TaIrTiAl (space group F-43m) by r²SCAN (remark: not the ground state) => formation energy per atom -0.60 eV per atom
Pd2KH (space group Fd-3m) by MACE-MPA-0 (machine-learned potential) => min. optical phonon freq. at Γ (imag. as negative) 61.36 cm-1